Calculated properties

DFT (r2SCAN) gives a Zn atom (bonded to 4 O; 2.95 Å from the defect) at an O vacancy (charge +2; the missing O was bonded to 2 In and 2 Zn; nearest metals In at 2.2 Å, In at 2.4 Å, Zn at 2.7 Å, Zn at 2.9 Å and Zn at 3.1 Å) in a-InGaZnO₄ (cooling rate 270 K/ps) (remark: such values missed their lab check; a learned potential made the glass) a ⁶⁷Zn quadrupole coupling constant (C_Q) of 24.1 MHz and an EFG tensor asymmetry of 0.42.